Calculated properties

Crystal  Space group  Case  Theory  Remark  Result
4H-silicon carbide  -  boron on the silicon site next to oxygen on the carbon site, 4H polytype, charge +1, on the Si site with 4 C at 1.88 to 1.89 Å and the C site with 4 Si at 1.88 to 1.90 Å, atom: O with 3 Si at 1.84 to 1.85 Å, part of the defect  DFT-r2SCAN  -  ground-state Bader charge of O -1.67 e
CF3C(O)OC(O)CF2⁻ + F dissociation channel of electron attachment to an isolated (CF3CO)2O molecule  -  parent molecule: trifluoroacetic anhydride  ωB97M-V//ωB97X-D3(BJ)  not checked against measurements  thermodynamic energy threshold E_thr at 0 K 2.27 eV
Pt2Sn3  P63/mmc  r2SCAN structure  DFT-r2SCAN  -  mean Fermi velocity vF 9.75 ×10⁵ m/s
CCHCHCCHCHC on the (211) surface of rhodium  -  -  rev-vdW-DF2  -  shortest C–Rh bond length between adsorbate and surface 1.99 Å; d_max(C-C) within the adsorbate 1.46 Å
H2S(ads) on clean Ru(10-10)  -  coverage 1.09 per nm², intact  r2SCAN+rVV10  at best metastable, as a reacted form is lower in r2SCAN+rVV10  shortest bond from adsorbate S to surface Ru 2.32 Å; largest Δr(S–H) upon adsorption 0.019 Å
quartz (silica)  P3_221, #154  gold on the silicon site, charge 0, spin 1/2, about C1 symmetry, nucleus: O with 1 Si at 1.65 Å and 1 Au at 1.88 Å, with the most spin  r2SCAN on HSE06 geometries  in a test radical the isotropic part was over 25% off the all-electron value  ¹⁷O hyperfine coupling (Axx + Ayy + Azz)/3 -32.7 MHz; axial component of the ¹⁷O hyperfine tensor, (A∥ − A_iso)/2 -53.6 MHz
gas-phase dissociation InH(OMe) → In(OMe) + H  -  -  ωB97M-V//ωB97X-D3(BJ)  not checked against measurements  D_0 0.89 eV
YAG (YAG)  -  copper interstitial  r2SCAN with HSE06 band edges  a lower state may be missing  ZPL position for electron capture by a center of charge +2 4.25 eV; lattice reorganization energy λ (e⁻ capture, initial q = +2) 1.64 eV; mean phonon energy ħω for electron capture at q = +2 56 meV; configuration-coordinate crossing-point barrier for electron capture by the +2 charge state 1.05 eV; emission FWHM at 300 K for electron capture in charge state +2 0.80 eV
heavily phosphorus-doped 3C-SiC (F-43m, doping concentration 1.8×10²¹ cm⁻³, 3.7% C-site substitution)  -  periodic array of neutral dopants, at the undoped r2SCAN lattice, site symmetry -43m  DFT-r2SCAN  not checked against measurements  avg. NN bond length at the P atom 2.127 Å; off-site displacement of the phosphorus atom 0.00 Å; ⟨dNN⟩ of the replaced atom in the pure host 1.887 Å
gas-phase formation of a rearranged NiPr2⁺ ion via e⁻ + SiCl3(NiPr2) → SiCl3 + NiPr2⁺ + 2e⁻  -  -  r2SCAN-D4//ωB97X-D3(BJ)  not checked against measurements  thermodynamic energy threshold E_thr at 0 K 8.96 eV
gas-phase bond fission of GaH(AsH3) yielding Ga(AsH3) + H  -  -  r2SCAN-D4//ωB97X-D3(BJ)  not checked against measurements  D_0 2.71 eV
the gas-phase reaction [LiI]2 → 2 LiI  -  -  a collision-limit estimate on ωB97M(2)//PBE0-D3(BJ)  not checked against measurements  maximum possible log10 k∞ at 200 °C, k∞ in s⁻¹ -4.1; maximum possible log10 k∞ at 300 °C, k∞ in s⁻¹ -0.6; maximum possible log10 k∞ at 400 °C, k∞ in s⁻¹ 1.8